SnGeSi2O8 (C2) by LDA → average electron effective mass 0.54 m_0
monoclinic Ti2V2CN (C2/m), (100) surface, slab thickness = 6.8 Å by PBEsol → mean distance to the closest neighbouring atom 1.977 Å, height difference between the highest and lowest nuclei in the film 6.150 Å, shortest interatomic contact 1.910 Å
rhombohedral SnCdTe2 (R-3m), (11-20) surface, slab thickness = 4.3 Å by PBE → ionisation energy 4.83 eV
orthorhombic Y2AlSi2 (Immm), (100) surface, slab thickness = 12.2 Å by revPBE → workfunction 3.48 eV
YCu (Pm-3m), neutral Y vacancy, 32-atom cell by PBEsol → density of electronic states g(E) within roughly 0.4 eV on either side of the Fermi level 0.720 states/eV per atom
C (Fd-3m), (110) surface, 3.8 Å film, hydrogen-capped by PBE → ionisation energy 3.88 eV
BiSbSeTe2, 2D sheet by PBEsol (remark: doubtful) → electron affinity 4.55 eV
Cr (Im-3m), neutral H interstitial, 32-atom cell by TPSS → density of electronic states g(E) within roughly 0.4 eV on either side of the Fermi level 0.786 states/eV per atom
cubic CoTi (Pm-3m), (110) surface, slab thickness = 8.3 Å by PBE (remark: doubtful) → workfunction 3.96 eV
monoclinic Ga2AsI (Cm) by rVV10 → average distance from Ga to the nearest atom 2.540 Å
Co (Fm-3m), Ru substituting for Co, 1 in 27 by PBEsol → density of electronic states g(E) within roughly 0.4 eV on either side of the Fermi level 1.244 states/eV per atom, spin polarization around the Fermi energy -48.11 %, maximum local spin moment 1.685 μ_B
PtCoO2 (R-3m), (11-20) surface, 4.2 Å film by r2SCAN+rVV10 → density of electronic states g(E) within roughly 0.2 eV on either side of the Fermi level 0.566 states/eV per atom